According to HSE, a B-for-Si substitution neighboring a P-for-Si substitution (B_{Si}–P_{Si}) in sinoite (Si2N2O) (in its lowest form at each charge) (remark: it may have changed its form; not checked against measurements) has a formation enthalpy change of the defect in charge state 0 with -2% equibiaxial strain in the (001) plane of -151 meV.

At the HSE level, a Ca-for-Ga substitution neighboring a P-for-N substitution (Ca_{Ga}–P_{N}) in wurtzite GaN (P63mc) (in its lowest form at each charge) (remark: a charge isn't stable at this strain; not checked against measurements) shows a formation enthalpy change of the defect in charge state 0 with -2% equibiaxial strain in the (001) plane of 1301 meV and a strain-induced shift in formation energy for the lowest-energy defect orientation, uniaxial stress along [100], -1% strain, q = 0 of 214 meV.

At the HSE level, Si on Al's site next to a vacancy of O in rhombohedral LaAlO3 (R-3c) (in its lowest form at each charge) (remark: rough, as the host's stress is far from linear; the pair may not be bound; the supercell may bias an open shell's anisotropy; it may have changed its form; not checked against measurements) shows a formation enthalpy change of the defect in charge state +2 with -2% equibiaxial strain in the (001) plane, Fermi energy at the valence-band edge of -82 meV.